Simulation summary

chalcopyrite silver aluminium selenide, Sc substitutional on Al (Sc_{Al}), 1-in-10 replacement by DFT-r2SCAN => substitution energy -1.55 eV